DFT results

DD-PBE0 on HSE06 geometries gives the aluminum-zirconium pair (Al_La–Zr_La) in hexagonal La2O3 (charge 0, spin 1/2, about Cs symmetry, nucleus: La with 7 O at 2.40 to 2.65 Å, 4.01 Å from the atom with the most spin, mean of 2 alike) (remark: hardly checked against measurements for such a metal; this charge is never the stable one; the isotropic part lacks core polarization) a ¹³⁹La isotropic hyperfine coupling constant of 19.0 MHz and an axial component T of the ¹³⁹La A-tensor (A∥ = a_iso + 2T) of 0.79 MHz.